Calculated properties

[CCSD(T)//ωB97X-D3(BJ)] gas-phase dissociative electron attachment e⁻ + BH3(PMe3) → BH2(PMe3) + H⁻ (remark: not checked against measurements): thermochemical reaction threshold ΔE(0 K) = 3.20 eV
[HSE06-D3(BJ)//r²SCAN+rVV10] hydroxylated α-Al2O3(1-102), with 4.1 terminal OH and 4.1 bridging OH per nm², etch step *Al + *OH + HBr(g) → *Al-Br + H2O(g) (HBr turning OH into H2O), 1.22 nm² cell (remark: not checked against measurements): net reaction energy including product desorption, relative to the separated reactants = -0.22 eV, most favorable ΔEr among the sites examined, with reactants and products both at infinite separation = -0.56 eV, ΔE from separated reactants to adsorbed products, prior to desorption = -1.75 eV
[non-spin-polarized r²SCAN+rVV10//rev-vdW-DF2 in VASP] reaction cyclo[CH2CH2CH2CH2CH]* → cyclo[CH2CH2CH2CHCH]* + H* on MnP-type RhSi(011) (remark: the same calculation in rev-vdW-DF2 missed its lab check; these minima needn't be the lowest): forward barrier height from the neighboring reactant-side minimum to the saddle point = 1.198 eV, reverse barrier from the local minimum just after the transition state = 0.294 eV
[HSE06 on r²SCAN geometries] amorphous In-Ga-Zn oxide (In:Ga:Zn = 1:2:1), O atom (bonded to 2 In and 1 Ga; 3.07 Å from the defect) at an O vacancy holding one H (charge -1; as H on metal; the missing O was bonded to 3 In and 1 Ga; nearest metals Ga at 2.3 Å, In at 2.3 Å, In at 2.4 Å, In at 2.5 Å and Zn at 3.1 Å) (remark: such values missed their lab check; a learned potential made the glass; it may ionize in a larger cell; metals trap two of the electrons, and in HSE06 such forms are almost never as stable as charge +1; includes a lasting rearrangement of the glass): ¹⁷O NMR quadrupolar coupling parameter C_Q = 5.34 MHz
[DFT (r2SCAN)] interstitial O at the asymmetric 48.9° grain boundary (1 -4 0)/(-10 -2 7) (Σ51) in bcc Mo, site ranked 63 of 121 from the most stable by a learned potential, 0.81 solute atoms per nm²: shortest O–Mo interatomic distance = 1.96 Å, oxygen solute charge by Bader partitioning = -1.23 e, O solute Voronoi volume = 11.9 Å3
[DFT (r2SCAN)] alpha-quartz silica, cadmium at the silicon position, lowest formation energy configuration for each q (remark: a doubtful state; depends on the cell's size; not checked against measurements): P_min (q = 0), lowest principal value of the elastic dipole tensor Pij (P > 0 for expansion) = -15.3 eV, intermediate eigenvalue of the elastic dipole tensor in charge state 0 (positive for lattice expansion) = 1.7 eV, highest principal component of the elastic dipole tensor, P_max (charge state 0, positive for expansion of the host) = 16.4 eV
[LC-ωPBE-D3(BJ)/SMD//B3LYP-D4] aqueous Ge-H bond hydrolysis in GeH(GeH3)2-H (a Ge model cluster), direct pathway with no adduct intermediate, in pure water, 3 extra water molecules treated explicitly (remark: this method missed its lab check): Gibbs free energy of association of the separated reactants into the reactant complex at 25 °C = 19.7 kJ/mol, free energy change at 25 °C from the separate reactants to the transition state for Ge-O bond making, Ge-H bond breaking and 4 H transfers = 189.4 kJ/mol, Gibbs energy ΔG of the post-reactive complex relative to the reactants at infinite separation (25 °C) = 24.0 kJ/mol
[r²SCAN+rVV10] clean Si(001)-2×1, band of the bend of GeH bonded to three Si (2 modes per cell) at the reacting site after the step SiH4(g) → SiH3* + H* (at neighbouring atoms of two dimers in one row (bare Ge and bare Ge)), 2.4 nm² cell (remark: the product may have lower forms): lowest harmonic frequency in the band = 567 1/cm, max. harmonic freq. in the band = 575 1/cm
[ωB97M-V/SMD//B3LYP-D4] the intermediate in the aqueous cleavage of the Si-N bond of Si(NH2)2(OH)-NH2 (a cluster model of silicon nitride) by HF with H3O⁺, 3 further explicit waters, etchant at 1 mol/L, its parts already together, associative path; at this point: adduct: Wiberg bond index of the Si–N bond to the leaving group = 0.47, net atomic charge of the silicon centre from intrinsic atomic orbitals = 1.85 e, leaving-nitrogen IAO charge = -0.77 e, Si-F Wiberg bond order (new bond) = 0.58
[CCSD(T)//ωB97X-D3(BJ)] gas-phase dissociative electron attachment e⁻ + P(OH)3 → P(OH)2⁻ (as loosely held pieces) + OH (remark: not checked against measurements; a ground state's spin is unsure): thermochemical reaction threshold ΔE(0 K) = 3.84 eV
[r²SCAN on r²SCAN+rVV10 geometries] Pca2_1 ZrO2 (111) slab in vacuum (5 cation layers), polar axis c, in-plane lattice relaxed, with areas as cut, with 1 × (OH⁻ added on the positive face and H⁺ added on the negative face) per 46 Å² cell (remark: not checked against measurements; sensitive to the arrangement of H): vacuum level offset ΔE_vac (positive polar face minus negative polar face) = -0.04 eV
[ωB97X-D3(BJ)] gaseous CoCl2(OH), name: dichloro(hydroxo)cobalt: center–ligand internuclear distance R(Co–Cl) = 2.099 Å, interatomic distance d(Co-O) = 1.741 Å, θ_Cl-Co-Cl = 120 deg, Cl-Co-O bond angle (min.) = 119 deg, largest chlorine–cobalt–oxygen bond angle = 120 deg
[RPBE on rescaled r²SCAN geometries] Cu (space group Fm-3m), interstitial P, another low site, P next to 7 Cu, 1.56 Å from the nearest ideal Cu site (remark: not checked against measurements): relative energy (above r2SCAN's most stable site, which has P next to 6 Cu, host Cu displaced off the lattice sites; without zero-point energy) = 0.02 eV
[transition-state theory with Eckart tunneling on PW6B95-D3(BJ)//ωB97X-D3(BJ)] the gas-phase addition VOCl3 + H2 → VH(OH)Cl3 (remark: not checked against measurements; may be far slower at low pressure): log10 k_HPL at 100 °C (k in cm³/molecule/s) = -38.4, log10 k_HPL at 200 °C (k in cm³/molecule/s) = -33.1, log10 k_HPL at 300 °C (k in cm³/molecule/s) = -29.5, log10 k_HPL at 400 °C (k in cm³/molecule/s) = -26.9
[harmonic transition-state theory on r²SCAN+rVV10//rev-vdW-DF2] reaction Ni(acac)2* → Ni(acac)* + acac* on Al/Ni-terminated NiAl(110), acac: acetylacetonate (remark: the same calculation in rev-vdW-DF2 missed its lab check on barriers; no saddle was found on the path): base-10 logarithm of the forward reaction rate constant in s⁻¹ at 200 °C = 10.1, base-10 logarithm of the forward reaction rate constant in s⁻¹ at 300 °C = 10.8, base-10 logarithm of the forward reaction rate constant in s⁻¹ at 400 °C = 11.2, log10 of the backward rate constant in site⁻¹ s⁻¹ at 300 °C and unit coverages = 8.1, log10 γ at 300 °C, γ = reaction probability per gas-surface collision = 0.0
[HSE06 on r²SCAN geometries] amorphous InGaZnO4, O atom (neighbours Ga at 1.87 Å (which has 3 O), Ga at 2.00 Å (5 O), In at 2.07 Å (4 O); 2.39 Å from the defect) at an O vacancy (charge +1; the missing O was bonded to 2 In, 1 Ga and 1 Zn; nearest metals Ga at 1.7 Å, In at 2.4 Å, Zn at 2.6 Å, In at 2.8 Å and Zn at 3.2 Å) (remark: not checked against measurements; a learned potential made the glass; this form is never the stable one in HSE06): isotropic hyperfine interaction constant of the ¹⁷O nucleus = -62.0 MHz, ¹⁷O hyperfine principal value (smallest in magnitude) = -48.7 MHz, intermediate-magnitude ¹⁷O A-tensor principal component = -49.8 MHz, largest-magnitude principal component of the oxygen-17 hyperfine interaction = -87.5 MHz
[HSE06 on r²SCAN geometries] a-In–Ga–Zn–O with cation ratio In:Ga:Zn = 3:1:1, Zn atom (bonded to 3 O; to 4 O without the defect; 1.99 Å from the defect) at an O vacancy holding one H (charge -1; as H on metal; the missing O was bonded to 2 In and 1 Zn; nearest metals Ga at 1.1 Å, Zn at 1.8 Å, Zn at 2.0 Å, In at 3.3 Å and Zn at 3.4 Å) (remark: such values missed their lab check; a learned potential made the glass; it may ionize in a larger cell; metals trap two of the electrons, and in HSE06 such forms are almost never as stable as charge +1): ⁶⁷Zn quadrupolar coupling constant C_Q = 36.8 MHz
[r²SCAN+rVV10] antipolar orthorhombic (Pbca) ZrO2 with Sr on 3.12% of the cation sites and compensating vacancies on 1.56% of the O sites, clamped to the polar phase's (001) plane at 0% biaxial strain, in its own lowest orientation, one quasi-random Zr31SrO63 cell: V/N_cation = 34.10 Å3, mean biaxial stress (tension positive) = 1.5 GPa
[transition-state theory on r²SCAN+rVV10] clean ruthenium (0001) surface, reaction Si(nBu)(OH)3 → C4H11O3Si* + H* (by C-H scission; Si(nBu)(OH)3 = butyltrihydroxysilane), at a gas pressure of 10 Pa, in a 1.01 nm² simulation cell (remark: this method missed its lab check on sticking probabilities; assumes that the H is carried off; crowded by its periodic images; with estimated vibrations): log10 of net reaction events per site per second at 150 °C, disregarding competing reactions = 4.3, log10 of net reaction events per site per second at 250 °C, disregarding competing reactions = 4.3, log10 of net reaction events per site per second at 350 °C, disregarding competing reactions = 4.3, log10 of net reaction events per site per second at 450 °C, disregarding competing reactions = 4.2
[rev-vdW-DF2] elementary step BHCl* + * → BH* + Cl* on W(110): dTS(B-Cl), breaking bond = 2.19 Å, magnitude of the imaginary frequency at the transition state in the rigid-slab approximation = 204 1/cm, q_Bader(ads) at the TS = -0.98 e, zero-point energy contribution to the forward activation barrier = -0.03 eV
[r²SCAN+rVV10//rev-vdW-DF2] β′-molybdenum trioxide (remark: not checked against measurements): heat of formation at 298 K from solid molybdenum and O2 gas at 1 bar, with harmonic phonons = -2.078 eV per atom
[hybrid DFT (HSE06)] polar orthorhombic (Pca21) Hf0.75Zr0.25O2 with Ba on 3.12% of the cation sites and compensating vacancies on 1.56% of the O sites, stress-free, one quasi-random Hf23Zr8BaO63 cell, single domain, axis 1 the long one and 3 along the polarization as counted from fluorite (remark: not checked against measurements): piezoelectric charge coefficient (d33) = -1.6 pm/V, piezoelectric charge coefficient (d31) = -4.1 pm/V, piezoelectric charge coefficient (d32) = -2.5 pm/V, piezoelectric charge coefficient (d15) = -4.2 pm/V, piezoelectric charge coefficient (d24) = 5.1 pm/V, effective d33,f of a film clamped by its substrate, along c = -3.46 pm/V
[ωB97X-D3(BJ)] gaseous RhHCl, name: chlorohydridorhodium: zero point energy (ZPE) = 0.201 eV
[ωB97X-D3(BJ)] gaseous GaCl2(OMe), name: dichloro(methoxo)gallium: minimum center–ligand bond length r(Ga–Cl) = 2.107 Å, longest Ga–Cl distance from the central atom to a ligand = 2.120 Å, interatomic distance d(Ga-O) = 1.757 Å, θ_Cl-Ga-Cl = 120 deg, Cl-Ga-O bond angle (min.) = 119 deg, largest chlorine–gallium–oxygen bond angle = 120 deg
[rev-vdW-DF2] SiI3 adsorbed on Sc/Si-terminated ScSi(010) (axes c < a < b) (remark: the program warned about an electronic state; some starts fell apart, so it may be short-lived): adsorbate net charge from Bader charge analysis = -1.11 e, work function change upon adsorption at one adsorbate per 1.16 nm² = 1.21 eV, maximum harmonic vibrational wavenumber of the adsorbate = 277 1/cm
[PBE0-D3(BJ)/SMD//B3LYP-D4] aqueous etch step in which HF2⁻ breaks the Si-N bond of Si(OH)2-NH in silicon nitride modeled as the ring cluster Si(OH)2NH(SiH2NH)2, associative attack at 1 molar etchant, with 3 more water molecules included explicitly (remark: this method missed its lab check; ωB97M-V's Si-N barriers are far below those from measured etch rates): effective activation Gibbs energy at 25 °C (maximum rise above the lowest preceding minimum, reactants included) = 64.5 kJ/mol, log10 of the Eyring rate constant per bond (s⁻¹) at 25 °C and 1 M etchant = 1.5
[DD-PBE0] Cl dopant at the O site of amorphous In-Zn-O with cation ratio In:Zn = 1:5, O site, originally CN = 4 with r(O–Zn) = 1.94, 1.94, 2.03, 2.14 Å (remark: a learned potential made the glass; not checked against measurements; one site in one model): V_O filling energy per ½Cl2 (charge 0 vacant, +1 occupied, εF at the CBM, negative if energy is released) = -2.13 eV, V_O filling energy per ½Cl2 (charge +2 vacant, +1 occupied, εF at the CBM, negative if energy is released) = -1.99 eV
[DFT (r2SCAN)] an extra Ru atom in amorphous Y2Si2O7, charge -1, mean over cells' lowest sites (remark: this method missed its lab check; a learned potential made the glass): separation of the ruthenium atom from its closest neighbor = 2.01 Å
[DFT (r2SCAN)] amorphous indium gallium oxide with an atomic In:Ga ratio of 1:2, Ga atom (bonded to 4 O at 1.81 to 1.87 Å), no defects, quench #2 (remark: such values missed their lab check; a learned potential made the glass): C_Q (e²qQ/h) of ⁷¹Ga = 16.4 MHz, electric field gradient asymmetry parameter = 0.37
[hybrid DFT (HSE06)] free-standing 1T-SnS2 monolayer with Bi at the S site (remark: such values missed their lab check): charge-state transition level (+1/0) referenced to the VBM = 1.66 eV, charge-state transition level (+1/0) under the CBM = 0.86 eV, Fermi-level position of the +1/0 charge-state transition, with the vacuum level as zero = -5.78 eV, charge-state transition level (0/−1) referenced to the VBM = 1.68 eV, charge-state transition level (0/−1) under the CBM = 0.84 eV, Fermi-level position of the 0/-1 charge-state transition, with the vacuum level as zero = -5.76 eV
[rev-vdW-DF2//r²SCAN+rVV10] bromine-modified NiSi(010) (initially bare, 0.9 adsorbed Br/nm², Pnma indexing with b as the smallest lattice constant), reaction 1/2 Br2(g) → Br(surface), surface unit cell of 1.13 nm² (remark: not checked against measurements; the starting surface has a lower form): integral reaction energy at this coverage, averaged from zero coverage = -1.99 eV
[HSE06 on r²SCAN geometries] amorphous In-Zn oxide (In:Zn = 5:1), In atom (neighbours O at 2.12, 2.18, 2.22, 2.25 and 2.30 Å; nearest metal Zn at 2.88 Å; 1.95 Å from the defect) with the most spin in its sphere at an O vacancy (charge +1; the missing O was bonded to 1 In and 2 Zn; nearest metals Zn at 1.8 Å, In at 2.0 Å, Zn at 2.3 Å, In at 3.1 Å and In at 3.6 Å) (remark: not checked against measurements; a learned potential made the glass; it may ionize in a larger cell; this method's Ga and In couplings were 30 to 70% too small in two measured radicals; the isotropic part lacks core polarization; this form is never the stable one in HSE06): A_iso(¹¹⁵In) = 2336 MHz, ¹¹⁵In hyperfine interaction along the principal axis of weakest coupling = 2257 MHz, ¹¹⁵In HFCC (intermediate-magnitude principal component) = 2262 MHz, strongest principal hyperfine coupling to the indium-115 nucleus = 2489 MHz